Calculations on rhombohedral ordered In0.4Al0.6Sb0.8As0.2 (space group R3m) with PBE0 yield a theoretical band gap of 1.20 eV.
With MACE-MPA-0 (machine-learned potential), we obtain for ZrNbMoN3 (space group P6322) a volume of 11.2 A^3/atom.
Calculations on tetragonal ordered Hf0.25Zr0.5Ti0.25O2 (space group P-42m) (-0.5% equibiaxial strain in (100)) with evGW@r2SCAN yield a theoretical band gap of 6.20 eV.
With rev-vdW-DF2, we obtain for tetragonal Tl2HgSiSe4 (space group I-42m) a volume of 32.7 A^3/atom.
With PET-OMAD-S (machine-learned potential), we obtain for monoclinic Y3Zr2TiN6 (space group C2/m) a formation enthalpy of -1.91 eV per atom.
Calculations on tetragonal Co2NiCdN (space group P4/mmm) with r²SCAN (remark: without LO-TO splitting) yield a highest optical phonon frequency at Γ of 577 cm^-1.
With r²SCAN, we obtain for tetragonal TlInSeBr6 (space group I-4) a formation enthalpy of -0.62 eV per atom.
With r²SCAN, we obtain for BaGeO3 (space group R-3) (+0.5% biaxial strain in the (11-20) plane) a ΔE vs. the undeformed cell of 0.346 meV atom⁻¹ and an average in-plane stress (tensile positive) of 0.782 GPa.
With r²SCAN, we obtain for tetragonal LaAuInGe2 (space group I-4m2) an electronic DOS in a window of about ±0.2 eV centered on the Fermi energy of 0.341 states/eV per atom, a Drude ħω_p (rms average over x, y and z) of 4.937 eV, an in-plane Drude plasma frequency of 4.064 eV, a Drude ħω_p (c-axis component) of 6.332 eV, a directionally averaged resistivity–mean free path product of 17.90 10⁻¹⁶ Ω m² and a resistivity–mean free path product in the basal plane of 23.07 10⁻¹⁶ Ω m².
With HSE06+BSE, we obtain for ScYO3 (space group R-3) an Eb (lowest direct exciton) of 0.812 eV, an energy of the lowest optically active exciton of 5.503 eV and a BSE refractive index at 589 nm of 2.154.
With MACE-MPA-0 (machine-learned potential), we obtain for ZrMo5Ge2 (space group P-4m2) a formation enthalpy of -0.19 eV per atom.
Calculations on CsK2InCl6 (space group R3) with r²SCAN yield a theoretical lowest direct bandgap of 4.542 eV.